Computed values

Ag3CuBr8 (R-3m) / LDA / average volume per atom 23.3 Å3/atom
Sc2SSe2 (C2/m, No. 12) / PET-MAD-S 1.6 (machine-learned potential) / average volume per atom 23.2 Å3/atom
Pd-Co-Ni compound PdCoNi4 (Pmmm, No. 47) / MACE-MPA-0 (machine-learned potential) / arithmetic mean of the Voigt and Reuss shear moduli 92.43 GPa / modulus of elasticity (Hill average) 240.5 GPa / Poisson's ratio from the Hill-averaged bulk and shear moduli 0.301 / isotropic aggregate V_P 5.873 km/s / speed of sound (shear waves, polycrystal) 3.135 km/s / Debye temperature from elastic constants 458.3 K
C8H4N2Se2 (P21/c), at 1 GPa / HSE06+D3 / lowest zone-center optical phonon frequency (negative if imaginary) 34.69 1/cm